Simulation summary

1. (101)-oriented Nb2Pt surface in I4/mcm, film 10.0 angstroms in thickness: PBEsol (remark: doubtful: this method may have relaxed the cell to another structure than the given one) electronic DOS in a window of about ±0.2 eV centered on the Fermi energy 1.158 states/eV per atom
2. Ti3Ta3Si4 in C2, neutral missing titanium atom (V(Ti)) (site 1 of 2), 30-atom supercell: r2SCAN average outward movement of the atoms coordinating the defect site -0.132 Å, maximum host-atom displacement 0.214 Å
3. Hf2ZrNbS8 in P3m1, substitutional phosphorus on the sulfur site (P(S)) (site 1 of 8), substitution level 1/24: HSE06+D3(BJ) electronic DOS in a window of about ±0.4 eV centered on the Fermi energy 0.197 states/eV per atom
4. WTi2VC4 in P-1, substitutional molybdenum on the tungsten site (Mo(W)), substitution level 1/4: PBEsol electronic DOS in a window of about ±0.4 eV centered on the Fermi energy 0.373 states/eV per atom
5. SrPo in Fm-3m: r²SCAN+D3(BJ)-ATM static k value 11.1
6. Ba6ZrO8 in I4/mmm, substitutional potassium on the barium site (K(Ba)), substitution level 1/12: v2-sregTM total magnetic moment per cell 0.983 μ_B, largest local magnetic moment (spin contribution) 0.074 μ_B
7. Ca2ZrSnN4 in P2/m: PBEsol reciprocal of the direction-averaged inverse hole effective mass 0.375 m₀
8. (100)-oriented V5Al surface in Cmmm, film 6.4 angstroms in thickness: BEEF-vdW WF 5.05 eV
9. TiNi2Te3 in P21/m, Hf substituting for Ti, 1 in 4: HSE06 (remark: doubtful: it includes the strain energy of another functional's geometry) substitutional energy -0.25 eV
10. GdNiAl4Ge2 in R-3m: BEEF-vdW electronic DOS in a window of about ±0.4 eV centered on the Fermi energy 0.303 states/eV per atom, largest local magnetic moment (spin contribution) 6.744 μ_B
11. K2AuI2Br3 in P1: LDA (remark: doubtful: it includes the strain energy of another functional's geometry) heat of formation -1.14 eV atom⁻¹
12. Zr4CuP in P4/mcc, substitutional boron on the phosphorus site (B(P)), substitution level 1/4: r²SCAN+SOC electronic DOS in a window of about ±0.4 eV centered on the Fermi energy 0.887 states/eV per atom
13. Bi2InSbSTe5 in Pm: mBEEF (remark: doubtful: it includes the strain energy of another functional's geometry) heat of formation -0.20 eV atom⁻¹
14. Y2Ag2Ga3 in C2/m: HSE06 mean atomic volume 20.4 Å³/atom
15. YZnGa3, (100) surface slab, thickness ~8 Å, Sn replacing the outermost Ga atoms: HSEsol WF 3.94 eV
16. Li2SnS3 in Cc: SevenNet-0 (machine-learned potential) heat of formation -0.91 eV atom⁻¹
17. (11-20)-oriented rubidium calcium chloride surface in R3c, film 3.8 angstroms in thickness: HSE06 CBM depth below vacuum 1.87 eV
18. SrH2S2 in P-3m1: HSE06+D3 electron effective mass m* 0.62 m₀
19. Li4RuH6 in R-3c, neutral Li vacancy (8-fold site), 44-atom cell: r2SCAN total magnetic moment per cell 1 μ_B, largest local magnetic moment (spin contribution) 0.271 μ_B
20. Si5CGe4 in P1: LDA electronic DOS in a window of about ±0.4 eV centered on the Fermi energy 0.062 states/eV per atom
21. K2SrZn2Se2S2 in Cm: MVS computed energy gap 2.80 eV
22. Ag2Au6Sn in Immm: PET-OMAD-S (machine-learned potential) heat of formation -0.05 eV atom⁻¹
23. Sr3CuPtO6 in C2/c, Nb substituting for Pt, 1 in 4: PBEsol (remark: not the ground state) total magnetic moment per cell 3 μ_B, largest local magnetic moment (spin contribution) 0.502 μ_B
24. (0001)-oriented TaRh3 surface in R-3m, film 17.7 angstroms in thickness: PBEsol electronic DOS in a window of about ±0.2 eV centered on the Fermi energy 0.790 states/eV per atom